Computed values

1. BaMg6Zn2 (space group P4/mmm): r²SCAN computed E_gap 0.00 eV
2. Ag2CdSe4Si (space group I-42m, no. 121): DD-r2SCANH with spin-orbit coupling computed E_gap 1.61 eV
3. Al2CuKMg28O32 (space group Cmmm, no. 65), NSP calculation: r2SCANh computed E_gap 2.62 eV
4. AgKS3Zr (space group Cmcm, no. 63): DD-r2SCANH with spin-orbit coupling computed E_gap 1.96 eV
5. Cd11Mg4SnTe16 (space group I-42m, no. 121): HSEsol computed E_gap 1.20 eV
6. BeTe2Zn (space group P-4m2, no. 115): HSE computed E_gap 2.57 eV
7. CaO6TeZr (space group P312, no. 149): HSE computed E_gap 4.57 eV
8. GeO5Sc2 (space group C2/c, no. 15): HSE computed E_gap 6.11 eV